* Cu4Mo (I4/mmm, #139): DFT-r2SCAN spectral width of the hyperbolic regime 0.00 eV, mean ε2 over 800–2500 nm (interband only, no Drude term) 47
* Rh6RuMg (P4/mmm, #123): DFT-r2SCAN spectral width of the hyperbolic regime 0.00 eV, mean ε2 over 800–2500 nm (interband only, no Drude term) 91
* GaZn6Au5 (Cmmm, #65): DFT-r2SCAN spectral width of the hyperbolic regime 0.00 eV, mean ε2 over 800–2500 nm (interband only, no Drude term) 54
* Rh3Sc2Y (P4/mmm, #123): DFT-r2SCAN spectral width of the hyperbolic regime 0.00 eV, mean ε2 over 800–2500 nm (interband only, no Drude term) 38
* La2SiN3 (Cmce, #64): DFT-r2SCAN spectral width of the hyperbolic regime 0.00 eV, mean ε2 over 800–2500 nm (interband only, no Drude term) 8.8
* La6Si2Te3Se (C2/m, #12): r2SCAN+rVV10 spectral width of the hyperbolic regime 0.00 eV, mean ε2 over 800–2500 nm (interband only, no Drude term) 5.2
* Al3Au5La2 (Ibam, #72): DFT-r2SCAN spectral width of the hyperbolic regime 0.00 eV, mean ε2 over 800–2500 nm (interband only, no Drude term) 48
* Ag4Pt4Pd (I4/mmm, #139): DFT-r2SCAN spectral width of the hyperbolic regime 0.00 eV, mean ε2 over 800–2500 nm (interband only, no Drude term) 37
* V4WMo3 (Pmmm): DFT-r2SCAN spectral width of the hyperbolic regime 0.00 eV, mean ε2 over 800–2500 nm (interband only, no Drude term) 32
* Ag3Zn2Ga2 (C2/m): DFT-r2SCAN spectral width of the hyperbolic regime 0.00 eV, mean ε2 over 800–2500 nm (interband only, no Drude term) 49
* ZnPdTi (P4/nmm, #129): DFT-r2SCAN spectral width of the hyperbolic regime 0.00 eV, mean ε2 over 800–2500 nm (interband only, no Drude term) 30
* MgY3La4 (P4/mmm, #123): DFT-r2SCAN spectral width of the hyperbolic regime 0.00 eV, mean ε2 over 800–2500 nm (interband only, no Drude term) 38
* Ba7Bi2AsO2 (I4/mmm): r2SCAN+rVV10 spectral width of the hyperbolic regime 0.15 eV, mean ε2 over 800–2500 nm (interband only, no Drude term) 3.1
* HfMg4 (I4/mmm, #139): DFT-r2SCAN spectral width of the hyperbolic regime 0.00 eV, mean ε2 over 800–2500 nm (interband only, no Drude term) 47
* BiIn3Au4Ba2 (P-4m2, #115): DFT-r2SCAN spectral width of the hyperbolic regime 0.00 eV, mean ε2 over 800–2500 nm (interband only, no Drude term) 44
* Ca5Ni3 (I4/mcm): DFT-r2SCAN spectral width of the hyperbolic regime 0.00 eV, mean ε2 over 800–2500 nm (interband only, no Drude term) 33
* PdTeSe (Pmn2_1, #31): DFT-r2SCAN spectral width of the hyperbolic regime 0.00 eV, mean ε2 over 800–2500 nm (interband only, no Drude term) 37
* Al9Au2Sr3 (Immm, #71): DFT-r2SCAN spectral width of the hyperbolic regime 0.00 eV, mean ε2 over 800–2500 nm (interband only, no Drude term) 35
* Pd5LaSb2 (Immm, #71): DFT-r2SCAN spectral width of the hyperbolic regime 0.00 eV, mean ε2 over 800–2500 nm (interband only, no Drude term) 38
* CuAu5Ga4 (C2/m): DFT-r2SCAN spectral width of the hyperbolic regime 0.00 eV, mean ε2 over 800–2500 nm (interband only, no Drude term) 59
* Pt2MgCa2 (C2/c, #15): DFT-r2SCAN spectral width of the hyperbolic regime 0.00 eV, mean ε2 over 800–2500 nm (interband only, no Drude term) 33
* Mg5CaBa4 (P4/mmm, #123): DFT-r2SCAN spectral width of the hyperbolic regime 0.00 eV, mean ε2 over 800–2500 nm (interband only, no Drude term) 23
* Sn3ZnPt4Y2 (P-4m2, #115): DFT-r2SCAN spectral width of the hyperbolic regime 0.00 eV, mean ε2 over 800–2500 nm (interband only, no Drude term) 34
* Er6Ni2Sn (Immm): DFT-r2SCAN spectral width of the hyperbolic regime 0.00 eV, mean ε2 over 800–2500 nm (interband only, no Drude term) 39
* La5As4Br (I4/m): r2SCAN+rVV10 spectral width of the hyperbolic regime 0.00 eV, mean ε2 over 800–2500 nm (interband only, no Drude term) 1.2
* AgOsLa2C (P4/mmm, #123): DFT-r2SCAN spectral width of the hyperbolic regime 0.00 eV, mean ε2 over 800–2500 nm (interband only, no Drude term) 19
* GaIr3Ca2 (R-3m, #166): DFT-r2SCAN spectral width of the hyperbolic regime 0.00 eV, mean ε2 over 800–2500 nm (interband only, no Drude term) 48
* Ta6O13 (C2/m, #12): DFT-r2SCAN spectral width of the hyperbolic regime 0.64 eV, mean ε2 over 800–2500 nm (interband only, no Drude term) 6.5
* ZnAg6MgBa2 (C2/m, #12): DFT-r2SCAN spectral width of the hyperbolic regime 0.00 eV, mean ε2 over 800–2500 nm (interband only, no Drude term) 40
* Sr3Cu2In7 (R-3m): DFT-r2SCAN spectral width of the hyperbolic regime 0.00 eV, mean ε2 over 800–2500 nm (interband only, no Drude term) 42
* Ga6Ni6La (Immm, #71): DFT-r2SCAN spectral width of the hyperbolic regime 0.00 eV, mean ε2 over 800–2500 nm (interband only, no Drude term) 41
* BiMg3N (C2/m, #12): DFT-r2SCAN spectral width of the hyperbolic regime 0.63 eV, mean ε2 over 800–2500 nm (interband only, no Drude term) 15